DFT results

Task: estimate the mBEEF result for Mg5STe4 (I-4m2).
Answer: calculated direct band gap 3.101 eV

Q: What does DFT-HSE06 give for Ga<sub>2</sub>Nb<sub>2</sub>Hf (P4/mbm)?
A: The calculated bandgap energy is 0.00 eV.